Computed values

crystal, space group, system, theory, DOS within ~0.2 eV of E_F [states/eV per atom]
BiTeS2O, P4/nmm, -, DFT-r2SCAN, 0.158
Mg8ScPt6(0001) surface, R-3, 10.8 Å thick, optB88-vdW, 0.455
NbPd2, -, "(010)-cut slab, with a thickness of about 10 Å", LDA (VWN), 0.887
La5PtZn4, P4/mmm, "(110) surface, 7.8 Å film", r²SCAN+SOC, 0.823